First-principles data

According to DFT-HSE06, the point defect Au$_\text{C}$ in C (Fd$\bar{3}$m, cubic) (ground-state configuration in each charge state) (remark: the spin is unsure) has a (+1/0) defect level above the top of the valence band of 1.70 eV, a pressure dependence of the (+1/0) level above E$_{V}$, d(E$_{T}$ − E$_{V}$)/dP of 3 meV/GPa and a d[E$_{C}$ − ε(+1/0)]/dP of 2 meV/GPa.
According to r2SCAN+rVV10 on r2SCAN geometries, an additional gallium atom in the amorphous AlN matrix (ensemble mean over amorphous models, lowest-energy site in each) (remark: not checked against measurements; a learned potential made the glass; charge or spin leaves the guest in some cells) has a (+1/0) defect level above the top of the valence band of 2.16 eV.
According to DFT-r2SCAN, the point defect Va$_\text{O}$ in HfO$_{2}$ (Pca2$_{1}$, orthorhombic) (ground-state configuration in each charge state) (remark: its two charges lie on unlike sites or axes; not checked against measurements) has a (+2/+1) defect level above the top of the valence band of 2.93 eV, a pressure dependence of the (+2/+1) level above E$_{V}$, d(E$_{T}$ − E$_{V}$)/dP of -9 meV/GPa and a d[E$_{C}$ − ε(+2/+1)]/dP of 20 meV/GPa.
At the DD-RSH-CAM level, Ru on In's site in bixbyite In2O3 (Ia-3) (on the 8a site with 6 O neighbours at a mean 2.18 Å) (remark: less sure for a partly filled d or f shell; the carriers may be the host's own; a charge may not be stable; the host's gap may be too wide) shows a (+3/+2) defect level above the top of the valence band of 1.05 eV and a (+3/+2) defect level below the bottom of the conduction band of 2.63 eV.
At the rev-vdW-DF2 level, an adatom of Ti on free-standing monolayer h-BN (remark: the electrons may not be bound; such values missed their lab check) shows a (0/-1) defect level above the top of the valence band of 4.63 eV and a (0/-1) charge transition level relative to the vacuum level of -1.34 eV.
According to DFT-r2SCAN, the F$_\text{i}$-Va$_\text{Ga}$ associate in GaN (ground-state configuration in each charge state) (remark: not checked against measurements) has a (-1/-2) defect level above the top of the valence band of 1.54 eV, a pressure dependence of the (-1/-2) level above E$_{V}$, d(E$_{T}$ − E$_{V}$)/dP of 7 meV/GPa and a d[E$_{C}$ − ε(-1/-2)]/dP of 29 meV/GPa.
At the DFT-HSE06 level, the point defect Cr$_\text{Zr}$ in monoclinic ZrO$_{2}$ (P2$_{1}$/c, monoclinic) (total magnetic moment 2 μB for q = 0 and 3 μB for q = -1) shows a (0/-1) defect level above the top of the valence band of 1.54 eV and a (0/-1) defect level below the bottom of the conduction band of 3.75 eV.
According to DFT-r2SCAN, substitutional N at the O site in a-InGaZnO with In:Ga:Zn = 3:1:2 (on the oxygen site formerly bound to gallium at 1.88 Å, zinc at 1.98 Å and indium at 2.11 and 2.27 Å) (remark: a learned potential made the glass; not checked against measurements, and a related check on crystals missed; one site in one model; may include the glass's own relaxation) has a (+1/-1) defect level above the top of the valence band of 0.30 eV.
According to HSE06 + a hydrogenic model with r2SCAN's band mass, the point defect Mg$_\text{i}$ in ordered In$_{0.75}$Al$_{0.25}$As (P$\bar{4}$3m, cubic) (alloy with ordered site occupancies) (remark: a lower state may be missing; spin-orbit coupling matters here, and is left out; this method missed its lab check) has a (+2/+1) defect level above the top of the valence band of 1.01 eV, a (+2/+1) defect level below the bottom of the conduction band of 0.02 eV, a (+1/0) defect level above the top of the valence band of 1.04 eV and a (+1/0) defect level below the bottom of the conduction band of 0.00 eV.
At the DD-RSH-CAM level, the point defect As$_\text{Nb}$ in rhombohedral LiNbO$_{3}$ (R3c, rhombohedral) shows a (0/-2) defect level above the top of the valence band of 4.32 eV and a (0/-2) defect level below the bottom of the conduction band of 1.98 eV.
According to DD-RSH-CAM, the point defect Pt$_\text{Ti}$ in rutile TiO$_{2}$ (remark: spin-orbit coupling matters here, and is left out; less sure for a partly filled d or f shell) has a (0/-1) defect level above the top of the valence band of 3.14 eV, a (0/-1) defect level below the bottom of the conduction band of 0.93 eV, a (-1/-2) defect level above the top of the valence band of 3.57 eV and a (-1/-2) defect level below the bottom of the conduction band of 0.50 eV.
At the r2SCAN+rVV10+SOC level, isolated Au adatom on an unsupported 1T-HfS$_{2}$ monolayer (remark: depends on the cell's size; such values missed their lab check) shows a (0/-1) defect level above the top of the valence band of 1.73 eV, a (0/-1) defect level below the bottom of the conduction band of -0.17 eV and a (0/-1) charge transition level relative to the vacuum level of -4.91 eV.
According to DFT-HSE06, S-substitutional Ni in freestanding ML 2H-MoS$_{2}$ (remark: such values missed their lab check) has a (+1/0) defect level above the top of the valence band of 0.51 eV, a (+1/0) defect level below the bottom of the conduction band of 1.71 eV, a (+1/0) charge transition level relative to the vacuum level of -5.86 eV, a (0/-1) defect level above the top of the valence band of 1.95 eV, a (0/-1) defect level below the bottom of the conduction band of 0.27 eV and a (0/-1) charge transition level relative to the vacuum level of -4.43 eV.
At the DD-r2SCAN level, the H$_\text{i}$-F$_\text{i}$ associate in InGaZnO$_{4}$ (P2/m, monoclinic) (cation-ordered structure, total magnetic moment 1 μB for q = +1 and 0 μB for q = 0) (remark: the same atoms are lower as another defect) shows a (+1/0) defect level above the top of the valence band of 1.16 eV and a (+1/0) defect level below the bottom of the conduction band of 2.92 eV.
According to DD-RSH-CAM, Be on Si's site in GeSi3 (P-4m2) (an ordered alloy, on the 2g site with 2 Si + 2 Ge neighbours at a mean 2.38 Å) (remark: may be too deep; this method missed its lab check) has a (0/-1) defect level above the top of the valence band of 0.18 eV, a (0/-1) defect level below the bottom of the conduction band of 0.71 eV, a (-1/-2) defect level above the top of the valence band of 0.44 eV and a (-1/-2) defect level below the bottom of the conduction band of 0.46 eV.
According to r2SCAN+rVV10+SOC, Te-substitutional Ge in freestanding ML 2H-MoTe$_{2}$ (remark: such values missed their lab check) has a (0/-1) defect level above the top of the valence band of 0.90 eV, a (0/-1) defect level below the bottom of the conduction band of 0.14 eV, a (0/-1) charge transition level relative to the vacuum level of -4.04 eV, a (-1/-2) defect level above the top of the valence band of 1.55 eV, a (-1/-2) defect level below the bottom of the conduction band of -0.51 eV and a (-1/-2) charge transition level relative to the vacuum level of -3.40 eV.
At the r2SCAN+rVV10 level, CN substituting for Se in freestanding monolayer 2H-WSe$_{2}$ (remark: such values missed their lab check) shows a (+1/0) defect level above the top of the valence band of 0.61 eV, a (+1/0) defect level below the bottom of the conduction band of 1.09 eV, a (+1/0) charge transition level relative to the vacuum level of -4.73 eV, a (0/-1) defect level above the top of the valence band of 1.53 eV, a (0/-1) defect level below the bottom of the conduction band of 0.17 eV and a (0/-1) charge transition level relative to the vacuum level of -3.82 eV.
At the DFT-HSE06 level, P on S's site in free-standing monolayer 1T-SnS2 (remark: the defect holds the carrier little better than the perfect sheet does; such values missed their lab check) shows a (+2/+1) defect level above the top of the valence band of 0.02 eV, a (+2/+1) defect level below the bottom of the conduction band of 2.50 eV and a (+2/+1) charge transition level relative to the vacuum level of -7.42 eV.
At the dielectric-dependent range-separated hybrid r2SCAN level, free-standing monolayer phosphorene with an Fe adatom (remark: the same atoms are lower as another defect; such values missed their lab check) shows a (+1/0) defect level above the top of the valence band of 0.95 eV, a (+1/0) defect level below the bottom of the conduction band of 1.21 eV and a (+1/0) charge transition level relative to the vacuum level of -4.81 eV.
At the DFT-HSE06 level, Ga-site Cu in free-standing GaS single layer (remark: a charge is only barely stable; such values missed their lab check) shows a (+1/0) defect level above the top of the valence band of 0.04 eV, a (+1/0) defect level below the bottom of the conduction band of 3.20 eV and a (+1/0) charge transition level relative to the vacuum level of -6.74 eV.
According to DD-r2SCAN, Pb on Si's site in α-quartz SiO2 (P3221) (in its lowest form at each charge) (remark: a doubtful state; not checked against measurements) has a (-1/-2) defect level above the top of the valence band of 6.73 eV, a pressure dependence of the (-1/-2) level above E$_{V}$, d(E$_{T}$ − E$_{V}$)/dP of 9 meV/GPa and a d[E$_{C}$ − ε(-1/-2)]/dP of 120 meV/GPa.
According to r2SCAN with HSE06 band edges, Sr on C's site in 3C-SiC (F-43m) (remark: not converged with the cell's size) has a (+2/+1) defect level above the top of the valence band of 1.56 eV and a (+2/+1) defect level below the bottom of the conduction band of 0.66 eV.
At the r2SCAN+rVV10+SOC level, F on O's site in free-standing monolayer SnO (remark: such values missed their lab check) shows a (-1/-2) defect level above the top of the valence band of 3.80 eV, a (-1/-2) defect level below the bottom of the conduction band of -0.40 eV and a (-1/-2) charge transition level relative to the vacuum level of -2.06 eV.
According to DFT-r2SCAN, the point defect Li$_\text{Ga}$ in monoclinic Ga$_{2}$O$_{3}$ (Ga site surrounded by 4 O atoms averaging 1.84 Å away, m$_{tot}$(q = -1) = 1 μB, m$_{tot}$(q = -2) = 0 μB, q = -2 not in its ground-state configuration) (remark: this method missed its lab check) has a (-1/-2) defect level above the top of the valence band of 1.00 eV and a (-1/-2) defect level below the bottom of the conduction band of 2.02 eV.
According to DD-RSH-CAM, the point defect Mg$_\text{i}$ in B-Ta$_{2}$O$_{5}$ (remark: a lower state may be missing; this method missed its lab check) has a (+2/+1) defect level above the top of the valence band of 5.11 eV and a (+2/+1) defect level below the bottom of the conduction band of 0.54 eV.
According to DFT-HSE06, O_i in a-In-Ga-Zn-O (In:Ga:Zn = 2:1:3) (at a site where it rests at charge 0 as a peroxide ion, with O bonded to Zn at 2.14 Å, In at 2.27 Å, In at 2.34 Å, and O bonded to Zn at 2.06 Å, Zn at 2.07 Å, Ga at 2.23 Å) (remark: a learned potential made the glass; not checked against measurements, and a related check on crystals missed; one site in one model; includes a lasting rearrangement of the glass) has a (0/-2) defect level above the top of the valence band of 2.07 eV.
According to DD-RSH-CAM, the point defect Sn$_\text{Se}$ in α-GeSe (Pnma, orthorhombic) (remark: a charge may not be stable) has a (0/-1) defect level above the top of the valence band of 0.81 eV, a (0/-1) defect level below the bottom of the conduction band of 0.49 eV, a (-1/-2) defect level above the top of the valence band of 0.82 eV and a (-1/-2) defect level below the bottom of the conduction band of 0.48 eV.
At the DFT-HSE06 level, the point defect Al$_\text{i}$ in GaAs (remark: a charge may not be stable; a lower state may be missing; the guest may have taken a host atom's site; spin-orbit coupling matters here, and is left out; this method missed its lab check) shows a (+3/+1) defect level above the top of the valence band of 0.21 eV and a (+3/+1) defect level below the bottom of the conduction band of 1.15 eV.
According to HISS, As on N's site in beta-Si3N4 (P63/m) (on the N site with 3 Si neighbours at a mean 1.74 Å, net spin 1 μB at charge -3 and 0 μB at charge -4) (remark: it has rearranged away from the named sites; one charge is never the lowest (negative U); an unsure charge correction; this method missed its lab check) has a (-3/-4) defect level above the top of the valence band of 5.59 eV and a (-3/-4) defect level below the bottom of the conduction band of 1.03 eV.
According to r2SCAN+rVV10+SOC, isolated F adatom on an unsupported InSe monolayer (remark: the same atoms are lower as another defect; such values missed their lab check) has a (+1/0) defect level above the top of the valence band of 1.10 eV, a (+1/0) defect level below the bottom of the conduction band of 0.95 eV, a (+1/0) charge transition level relative to the vacuum level of -5.14 eV, a (0/-1) defect level above the top of the valence band of 1.09 eV, a (0/-1) defect level below the bottom of the conduction band of 0.96 eV and a (0/-1) charge transition level relative to the vacuum level of -5.15 eV.
At the dielectric-dependent range-separated hybrid r2SCAN level, an adatom of Cl on free-standing monolayer 2H-MoSe2 (remark: such values missed their lab check) shows a (+1/0) defect level above the top of the valence band of 0.37 eV, a (+1/0) defect level below the bottom of the conduction band of 2.06 eV, a (+1/0) charge transition level relative to the vacuum level of -5.61 eV, a (0/-1) defect level above the top of the valence band of 1.17 eV, a (0/-1) defect level below the bottom of the conduction band of 1.27 eV and a (0/-1) charge transition level relative to the vacuum level of -4.82 eV.
At the DFT-HSE06 level, N on O's site in amorphous In-Zn oxide (In:Zn = 1:1) (at an O site originally bonded to In at 2.08 Å, In at 2.12 Å, In at 2.15 Å) (remark: a learned potential made the glass; not checked against measurements, and a related check on crystals missed; one site in one model; may include the glass's own relaxation; includes a lasting rearrangement of the glass) shows a (+1/-1) defect level above the top of the valence band of 1.07 eV.